First-principles data

r2SCAN+U gives dolomite-type MnSn(BO3)2 a highest phonon frequency ω_max of 1383 cm-1, a maximum ω_LO(Γ) of 1383 cm-1, an average phonon wavenumber of 532 cm-1, a Debye temperature Θ_D based on the mean phonon frequency ⟨ω⟩ of 1020 K, a largest gap in the phonon spectrum of 279 cm-1 and a zero-point energy of 98.9 meV/atom.
r²SCAN gives CuGaTeS [#9] a highest phonon frequency ω_max of 346 cm-1, a maximum ω_LO(Γ) of 346 cm-1, an average phonon wavenumber of 169 cm-1, a Debye temperature Θ_D based on the mean phonon frequency ⟨ω⟩ of 325 K, a largest gap in the phonon spectrum of 51 cm-1 and a zero-point energy of 31.5 meV/atom.
r²SCAN gives Ba2CaCu2HgO6 [P4/mmm] a highest phonon frequency ω_max of 665 cm-1, a maximum ω_LO(Γ) of 664 cm-1, an average phonon wavenumber of 256 cm-1, a Debye temperature Θ_D based on the mean phonon frequency ⟨ω⟩ of 491 K, a largest gap in the phonon spectrum of 0 cm-1 and a zero-point energy of 47.6 meV/atom.
r2SCAN+U gives GaCrO3 [#15] a highest phonon frequency ω_max of 788 cm-1, a maximum ω_LO(Γ) of 784 cm-1, an average phonon wavenumber of 414 cm-1, a Debye temperature Θ_D based on the mean phonon frequency ⟨ω⟩ of 794 K, a largest gap in the phonon spectrum of 0 cm-1 and a zero-point energy of 77.0 meV/atom.